Calculated properties

Formula, Symmetry, Method, Result
Cu4MnCl6F, F-43m, r2SCAN+U, avg. Bader charge (Cu) 0.80 e; avg. Bader charge (Mn) 1.47 e; avg. Bader charge (Cl) -0.65 e; avg. Bader charge (F) -0.78 e
YAc3P2N6, P-3m1, r2SCAN+SOC, magnitude of the valence-band spin splitting 0.00 meV; valence-band linear Rashba/Dresselhaus spin-splitting coefficient 0.00 eV Å; CB spin splitting 0.00 meV; conduction-band spin-splitting coefficient α 0.00 eV Å
La2ScPt2 intermetallic, P4/mbm, DFT (r2SCAN), saturation magnetisation μ_0M_s 0.025 T; spin polarisation P(E_F) 2 %
potassium lithium selenide K3LiSe2, Ibam, r2SCAN+rVV10, m_e* (DOS) 0.32 mₑ; effective DOS N_c (T = 300 K) 4.6e+18 cm^-3; E_CB2 − E_CB1 1.24 eV; effective mass of holes 4.4 mₑ; valence-band density-of-states effective mass 9.8 mₑ; N_v at room temperature 7.7e+20 cm^-3
Zr3Rh3Zn2 intermetallic, P63/mcm, DFT (r2SCAN), computed E_g 0.00 eV
SrNi2In5 intermetallic, Immm, DFT (r2SCAN), density of states at the Fermi level 0.29 per eV per atom
C10H13NO5Rh, P-1, hybrid DFT (HSE06), computed min. direct gap 3.77 eV; computed band gap in the presence of spin-orbit coupling 3.68 eV
barium copper molybdenum fluoride Ba2CuMo2F14, C2/c, r2SCAN+U, ΔE to next VB (same spin) 0.00 eV; E_VBM − E_VBM(opposite spin) 0.61 eV